r2SCAN+rVV10 run on orthorhombic YBiCoS5 in Cmme, orthorhombic (remark: the magnetic order is undecided) finished: magnetic moment = 0.00 Bohr magnetons per atom